Simulation summary

r2SCAN predicts that YSi2N3 (P21/c) has a D_calc of 4.06 g/cm^3, an E_hull (compound itself excluded from the hull) of 69 meV per atom and a cohesive energy of the solid of 6.02 eV/atom. r2SCAN+D4 predicts that TeS2(310) surface (C2) (remark: may be polar) has a γ_surf of 0.22 J/m^2. r2SCAN gives Hf2Se5 (hafnium selenide) (P21/m) a formation energy from the elements of -1.33 eV/atom. PBEsol against the same mixture relaxed again gives Ge2SiO6 (P42/mnm) (compare: mixture) a PBEsol energy relative to the mixture of competing phases of 38 meV per atom.